ordered Ga$_{0.8}$Al$_{0.2}$P$_{0.6}$Sb$_{0.4}$ (Cm, #8), Pb at the Ga position ($\mathrm{Pb_{Ga}}$) (site 2 of 4), site fraction 1/12 by r2SCAN => cell parameter a 13.66 Å, lattice parameter b 4.061 Å, c 10.03 Å, average bond length at the dopant site (4 nearest neighbors) 2.790 Å, atomic volume change ΔΩ/Ω$_0$ 2.506 %
Mg4Pt2AgPd5 (C2/m) by MACE-MPA-0 (machine-learned potential) => Voigt–Reuss–Hill shear modulus 44.68 GPa, Young's modulus E in the Hill approximation 118.1 GPa, maximum zone-centre phonon frequency ω$_{max}$ of the modelled cell 263.6 1/cm, alloy formation enthalpy from the Cmmm parent compounds Mg$_2$PtPd$_3$ and Mg$_2$PtAg$_3$ -7.956 meV per atom, ν (Hill average) 0.322, polycrystalline longitudinal sound velocity 4.193 km s⁻¹
WTa$_2$ZrC$_4$(100) slab (I$\bar{4}$m2, #119), 8.9 Å thin film by r2SCAN => E$_{surf}$ 1.49 J/m^2
NbHf$_3$VC$_5$(010) slab (Imm2, #44), 6.7 Å thin film by r2SCAN => E$_{surf}$ 1.62 J/m^2
Zn$_2$HfSc(110) slab (P4/mmm, #123), 6.9 Å thin film by optB88-vdW => calculated VBM–CBM gap 0.00 eV
ordered YTe$_{0.5}$Se$_{0.5}$(11$\bar{2}$0) slab (P6$_3$/mmc, #194), 10.2 Å thin film by optPBE-vdW => electron work function 3.18 eV
RhFe$_7$ (Im$\bar{3}$m, #229) by PBEsol => N(E) within ~0.4 eV of E$_F$ 0.873 states/eV per atom, spin polarisation of the electronic states near the Fermi level 18.40 %, largest local spin magnetic moment μ$_{spin}$ 2.535 Bohr magnetons
Ag$_2$SiSe$_3$ (Cmc2$_1$, #36) by SevenNet-l3i5 (machine-learned potential) => bulk modulus K 42 GPa